Computed values

| formula | symmetry | case | theory | remark | result |
|---|---|---|---|---|---|
| neutral Si–O bond hydrolysis in SiF3–OSi(OH)3 (SiO2 cluster model) in water | - | 6 further explicit waters, in pure water, associative path | ωB97M-V/C-PCM//B3LYP-D4 | this method missed its lab check; the vibrations don't confirm a saddle | Gibbs energy of the fourth transition state relative to the separated reactants (Si-O breaks, 25 °C) 19.0 kJ/mol |
| hydroxylated m-ZrO2(001) with 7.5 bridging OH/nm² | - | band of the symmetric Si-C stretch of CH3 bonded to Si (one mode per cell) at the reacting site after the step O-H* + SiMe3(NMe2) → O-SiMe3* + HNMe2, 1.1 nm² cell | r2SCAN+rVV10 | the product may have lower forms | mean length of the stretching bonds 1.869 Å; Cartesian force constant between the bond's two atoms (along the bond) 14.6 eV/Å² |
| hydroxylated MgO(111), with 13.1 bridging OH per nm² | - | intact adsorbed InMe3, coverage 1.09 per nm² | r2SCAN on r2SCAN+rVV10 geometries | - | shift of the vacuum level by the adsorbate (relative to the adsorbate-free surface) 1.53 eV |
| the reaction HCOOH* → HCOO* + H* on Ru(10-15) precovered with 5.9 C2H5 per nm² | - | 1.35 nm² cell | rev-vdW-DF2 | this method missed its lab check on clean surfaces' barriers; the layer rearranges into a lower form than its reference; the layer rearranges into a higher form than its reference, and a lower one may exist; the layer has a lower arrangement that the search missed; the search may have missed a lower arrangement of the layer | reverse activation barrier from the separately adsorbed products 1.40 eV |
| amorphous In-Zn oxide (In:Zn = 2:1) | - | H atom (neighbours In at 1.87 Å (which has 3 O), In at 2.28 Å (5 O), In at 2.43 Å (5 O); nearest O at 2.59 and 2.70 Å) at an O vacancy holding two H (charge 0; as two H on metals; the missing O was bonded to 4 In; nearest metals In at 1.7 Å, In at 2.4 Å, In at 2.4 Å, In at 2.8 Å and Zn at 3.7 Å) | r²SCAN | such values missed their lab check, which had only other elements; a learned potential made the glass; includes a lasting rearrangement of the glass | quadrupole coupling C_Q of ²H 0.039 MHz; field-gradient asymmetry η 0.16 |
| reaction Ni(CH2CHCH2)2* → Ni(CH2CHCH2)(CH2CHCH)* + H* on Si-terminated NiSi2(111) precovered with 2.6 N(CH3)2 per nm² | - | 1.15 nm² cell | RPBE//rev-vdW-DF2 | the reactant is unbound in this method, so this means little | activation barrier from the adsorbed reactant 1.32 eV |
| amorphous InZnO_x (In/Zn = 1/3) | - | O atom (bonded to 1 In and 3 Zn; 3.41 Å from the defect) at interstitial H (charge -1; as H on metal; nearest metals Zn at 1.6 Å, Zn at 1.7 Å, In at 3.0 Å, Zn at 3.0 Å and In at 3.1 Å) | LAK on r2SCAN geometries | such values missed their lab check; a learned potential made the glass; the structure isn't a minimum in HSE06; usually not the lowest form at this charge | quadrupole coupling C_Q of ¹⁷O 1.84 MHz |
| reaction Ti(NH3)CpCl2* → Ti(NH3)CpCl* + Cl* on N/Ti-terminated TiN(100) | - | - | rev-vdW-DF2 | this method missed its lab check | activation barrier from the adsorbed reactant 0.20 eV |
| lone Ni adatom at a square-microfaceted A step on Re(0001) | - | - | r2SCAN+rVV10 | - | distance to the nearest Re atom (at the step's foot) 2.45 Å; Bader charge (at the step's foot) -0.16 e; magnitude of its Hirshfeld spin moment (at the step's foot) 0.00 μB |
| amorphous Ga-Zn oxide (Ga:Zn = 1:2) | - | O atom (bonded to 1 Ga and 3 Zn; 2.89 Å from the defect) at interstitial H (charge -1; as H on metal; nearest metals Ga at 1.5 Å, Ga at 2.6 Å, Zn at 2.9 Å, Zn at 3.0 Å and Ga at 3.1 Å) | HSE06 on r2SCAN geometries | such values missed their lab check; a learned potential made the glass; usually not the lowest form at this charge; includes a lasting rearrangement of the glass | quadrupole coupling C_Q of ¹⁷O 5.08 MHz |
| a-SiO2 surface at a coverage of 4.1 OH/nm² | - | band of the O-H stretch of hydrogen-bonded OH bonded to Si (the 2nd highest in wavenumber of 3 such; one mode per cell) at the reacting site after the step O-H* + SiMe3(OMe) → O-SiMe2(OMe)* + CH4, 1.5 nm² cell | GGA-PBEsol | such values missed their lab check in r2SCAN+rVV10; one small patch, and a learned potential made the glass; the product may have lower forms | harmonic wavenumber 3050 cm-1 |
| clean Cu2O(111) | - | surface Cu atom (bonded to O; 1.0 Å below the adsorbate-free surface's top heavy atom; one of 3 alike) beside reacted SiH2(NHtBu)2 (split into C8H21N2Si (on Cu and O) and OH (with O from the slab, with no bond to the surface)), coverage 0.81 per nm² | r2SCAN ΔSCF on r2SCAN+rVV10 geometries | its lab check passed, but had no case like this; another termination may be more stable; the surface is metastable, as it has a lower form; includes a rearrangement of the slab; its calibration, in a metal, may not carry over; other products may be lower; less sure for a transition metal in a compound | core-level Cu 2p3/2 binding energy (from the vacuum level of the adsorbate-free surface, calibrated to one measured line) 937.54 eV |
| Pd at the Σ5 (001) twist grain boundary in fcc Cu | - | one solute atom per 0.64 nm² | GGA-PBEsol | only its sign in r2SCAN was checked against measurements | Rice-Wang change in the work of separation per solute atom (negative if embrittling) (solute at its most stable site on either fracture surface) 0.23 eV |
| tetragonal (P42/nmc) Hf0.5Zr0.5O2 with Sr on 3.12% of the cation sites and compensating vacancies on 1.56% of the O sites | - | clamped to the polar phase's (001) plane at +1% biaxial strain, in its own lowest orientation, one quasi-random Zr16Hf15SrO63 cell | r2SCAN+rVV10 | this method missed its lab check; the tetragonal cell is distorted, and is tetragonal only on average | energy relative to the polar Pca21 film 34.1 meV per formula unit |
| initial intermediate of Si-N bond cleavage by H₂O in the silicon nitride cluster Si(NH2)2(OH)-NHSiH3 in water | - | 4 further explicit waters, in pure water, associative path; at this point: adduct | B3LYP-D4/C-PCM | - | Si-N distance (bond to the leaving group) 1.738 Å |
| beta-Si3N4 | P63/m | B on Si's site next to a vacancy of N, on the N site with 3 Si neighbours at a mean 1.73 Å, net spin 1 μB at charge +1 and 0 μB at charge 0 | DD-r2SCAN | one charge is never the lowest (negative U); such barriers missed their lab check, and real ones can be far lower | Marcus capture barrier (electron capture at charge +1) 2.33 eV; classical capture barrier from the configuration-coordinate curves (hole capture at charge 0) 0.00 eV; Marcus capture barrier (hole capture at charge 0) 0.01 eV |
| GaN(10-10) slab with each top Ga terminated by a single NH2 and each top N by a single H | - | O atom (bonded to Mo; accepting an H bond from N; one of 2 alike) of intact adsorbed MoO2Cl2, coverage 1.01 per nm² | r2SCAN+rVV10 | - | bond length O-Mo 1.72 Å; hydrogen-bond length from H to its acceptor (accepted from N) 2.14 Å; height above the adsorbate-free surface's top heavy atom 0.7 Å |
| P diffusion along the fcc Rh Σ3[1-10](112) STGB | - | - | r²SCAN | this method missed its lab check | segregation energy from its most stable site in bulk Rh (negative if bound) -1.41 eV |
| gas-phase dissociative ionization e⁻ + Nb(SiMe3)F4 → NbF4 + SiMe3⁺ + 2 e⁻ | - | - | r2SCAN-D4//ωB97X-D3(BJ) | not checked against measurements | thermochemical threshold energy at 0 K 8.30 eV |
| cleavage of Si2H6* into SiH3SiH2* and H* on CsCl-structured RuSi(110) with Ru/Si termination and 7.2 preadsorbed Cl per nm² | - | 0.97 nm² cell | harmonic transition-state theory on optB88-vdW//rev-vdW-DF2 | the same calculation in rev-vdW-DF2 missed its lab check on clean surfaces' barriers; the surface itself rearranges; an adsorbate has partly split; the layer rearranges into a higher form than its reference, and a lower one may exist | log10 of the backward rate constant in s⁻¹ (300 °C, per site at unit coverages) 10.1 |
| polar o-phase (Pca21) Hf0.5Zr0.5O2 (111) layer between two grounded Pt (111) contacts | - | 6 cation planes thick, ordered alloy, fcc Pt strained to fit the film, abrupt single-domain model, polarization counted from cubic fluorite, with Nb in place of all the outermost cations and 1/2 O added for each outermost cation at its top interface, polarized away from the top interface | r2SCAN+rVV10 | not checked against measurements | mean out-of-plane polar cation-anion offset in the bulk 0.17 Å |
| adsorbate-free Mo (110) facet | - | C atom (in C5H5; bonded to H and 2 C, and to Mo of the surface) of the adsorbed product of the step CoCp2 → Co(C5H5)* + C5H5*, coverage 0.89 per nm² | r2SCAN ΔSCF on r2SCAN+rVV10 geometries | not checked against measurements; the product may have lower forms | core-level C 1s binding-energy shift (relative to C bonded to 4 H in gaseous CH4, after adding the adsorbate-free surface's work function) -2.14 eV; initial-state part of the C 1s shift (relative to C bonded to 4 H in gaseous CH4, after adding the adsorbate-free surface's work function) 2.17 eV; final-state (screening) part of the C 1s shift (relative to C bonded to 4 H in gaseous CH4, after adding the adsorbate-free surface's work function) -4.31 eV |
| bare RuAl(110) | - | ordered monolayer of the carboxylic acid C7H5F9O2 (R-COOH → RCOO* + ½ H2, R = 1H,1H,2H,2H-perfluorohexyl), 3.19 molecules per nm², 2 per cell | r2SCAN+rVV10 on rev-vdW-DF2 geometries | not checked against measurements; r2SCAN+rVV10's magnetism here may be an artefact | reaction energy per molecule (from the uncoated surface and the gas, negative if favourable) -1.84 eV; work function of the uncoated surface 4.82 eV |
| Ga vacancy near the interface of coherently strained Al0.25Ga0.75N on GaN(0001) | - | 3.5 Å into the Al0.25Ga0.75N from interface 2, the N face, (000-1), of GaN against Al0.25Ga0.75N, at a site bonded to 4 N | r²SCAN | one site in one model; one charge is only metastable; a broken-symmetry spin state; the same calculation in HSE06 missed its lab check | transition level above valence band of GaN (+1/0) -0.05 eV |